First-principles data

formula & space group & theory & result \\
\hline
CsRb3Tl2Br6 & C2/m, #12 & r²SCAN+rVV10 & m* of holes at 27° from the c-axis 4.9 m0; b-axis hole effective mass 5.3 m0; hole effective mass along a direction 14° from [101] 8.4 m0 \\
C9H8N2O7 & Fdd2, #43 & r²SCAN+rVV10 & b-axis hole effective mass 8.2 m0; effective mass of holes in the c direction 25 m0; mh* along a 39 m0 \\
Rb3ScBi2 & Ibam, #72 & r²SCAN+rVV10 & effective mass of holes in the c direction 0.40 m0; mh* along a 0.95 m0; b-axis hole effective mass 36 m0 \\
Li2Tl2PaSe4 & C2/m, #12 & r²SCAN+rVV10 & mh at 26° to the (001) plane normal 44 m0 \\
Na4LiV3O8 & C2/m, #12 & r²SCAN+U & hole effective mass mh* at 6° from [100] 1.7 m0; b-axis hole effective mass 4.6 m0; mh at 6° to the (001) plane normal 9.4 m0 \\
Cs3RbCd2Br8 & P-3m1, #164 & r²SCAN+rVV10 & hole effective mass in the ab plane 2.9 m0; effective mass of holes in the c direction 12 m0 \\
Tl2MnBr4Cl2 & I4/mmm, #139 & r²SCAN+U+rVV10 & hole effective mass in the ab plane 0.69 m0 \\
Ta2OCl8 & C2/m, #12 & r²SCAN+rVV10 & b-axis hole effective mass 1.9 m0; mh at 15° to the (001) plane normal 4.0 m0; hole effective mass mh* at 15° from [100] 11 m0 \\
C26H40O2 & P-1, #2 & r²SCAN+rVV10 & mh* along a 2.2 m0; [01−1] hole mass 10 m0; hole effective mass along a direction 2° from [011] 30 m0 \\
C20H8F10O4 & P-1, #2 & r²SCAN+rVV10 & hole effective mass along a direction 10° from [110] 1.4 m0; hole effective mass along a direction 3° from [1−10] 8.6 m0 \\
K2La2SnS6 & C2/m & r²SCAN+rVV10 & hole effective mass at 7° from the normal to the bc plane 1.9 m0; b-axis hole effective mass 1.9 m0; m* of holes at 7° from the c-axis 6.8 m0 \\
InZrF5 & P21/c, #14 & r2SCAN & b-axis hole effective mass 3.9 m0; m* of holes at 3° from the c-axis 4.5 m0; hole effective mass at 3° from the normal to the bc plane 19 m0 \\
Ba4CaZr5O15 & P4/m & r2SCAN & hole effective mass in the ab plane 2.5 m0; effective mass of holes in the c direction 1.9 m0 \\
Rb2TlCl3 & Immm, #71 & r²SCAN+rVV10 & b-axis hole effective mass 0.42 m0; mh* along a 16 m0 \\
ScPSe3S & P-1, #2 & r²SCAN+rVV10 & hole effective mass mh* at 5° from [010] 0.58 m0; m* of holes at 6° from the c-axis 2.1 m0; hole effective mass at 6° from the normal to the bc plane 5.3 m0 \\
PtC4O2N2H10Cl2 & P-1 & r²SCAN+rVV10 & hole effective mass mh* at 6° from [100] 1.9 m0; hole effective mass mh* at 14° from the b* axis 9.8 m0 \\
Li2MgPuS4 & P2/m, #10 & r2SCAN & hole effective mass mh* at 14° from [100] 2.4 m0; mh at 14° to the (001) plane normal 4.7 m0; b-axis hole effective mass 28 m0 \\
Cs4CaMg3F12 & R-3m, #166 & r2SCAN & hole effective mass in the ab plane 19 m0 \\
ZrSnTe3 & Pnma & r²SCAN+rVV10 & b-axis hole effective mass 0.50 m0; mh* along a 0.85 m0; effective mass of holes in the c direction 3.4 m0 \\
C14H17N5O & P-1, #2 & r²SCAN+rVV10 & hole effective mass mh* at 13° from the b* axis 5.8 m0; hole effective mass mh* at 13° from [100] 6.4 m0 \\
Rb2AgF5 & P4/mmm & r2SCAN & hole effective mass in the ab plane 47 m0 \\
Gd4Si3S12 & R3c, #161 & r2SCAN & hole effective mass in the ab plane 2.4 m0; effective mass of holes in the c direction 2.8 m0 \\
Ca3Al2As4 & C2/c, #15 & r2SCAN & mh at 3° to the (001) plane normal 0.18 m0; b-axis hole effective mass 0.61 m0; hole effective mass mh* at 3° from [100] 0.82 m0 \\
NaNi2AtO6 & R3 & r²SCAN+U & hole effective mass in the ab plane 12 m0; effective mass of holes in the c direction 22 m0 \\